We ran GFN1-xTB (tight binding) on indium gallium aluminum phosphide (InGa<sub>4</sub>AlP<sub>6</sub>) (R3) (+2% biaxial strain in the (0001) plane) and found that its energy relative to the unstrained cell is 8.463 meV/atom and its mean in-plane stress, positive in tension is 2.870 GPa.

Experiment gives unstrained Al4C3 (R-3m) a band gap of 3.0 eV (approximate value). When rhombohedral tetraaluminium tricarbide (+3% biaxial strain in the (0001) plane, other dimensions held) is calculated with HSE06 hybrid DFT, the calculated band gap is 2.11 eV.

When H<sub>4</sub>MnO<sub>2</sub>BrCl (Cm) is calculated with DFT (PBE), the lattice constant a is 8.337 Å, the lattice constant b is 8.818 Å, the lattice constant c is 3.852 Å, the density is 2.511 g/cm³, the mean distance to the nearest neighbour is 1.409 Å and the β of the conventional cell is 105.5 °.

When InH<sub>2</sub>F (P4/mmm) is calculated with DFT (PBEsol), the volume is 15.2 Å³/atom.

When ordered InP<sub>0.75</sub>As<sub>0.25</sub> (Amm2) (-1% uniaxial strain along [001]) is calculated with HSE06@PBE, the calculated band gap is 1.02 eV.

When a sheet of indium(II) telluride (-1% biaxial strain in its plane) is calculated with PET-OMat-S (machine-learned potential), the lowest optical phonon at the zone centre (negative if imaginary) is 30.38 cm⁻¹.

We ran r2SCAN meta-GGA on Zr<sub>2</sub>Ti<sub>2</sub>CN<sub>3</sub> (R-3m) (+1.5% biaxial strain in the (0001) plane) and found that its density of states within about 0.2 eV of the Fermi level is 0.339 states/eV per atom, its energy relative to the unstrained cell is 7.075 meV/atom and its mean in-plane stress, positive in tension is 7.088 GPa.

We ran DFT (PBE) on ordered Sn<sub>1.5</sub>Ge<sub>1.5</sub>As<sub>4</sub> (R3) (-3% uniaxial strain along [0001]) and found that its mean transverse strain is 0.935 %.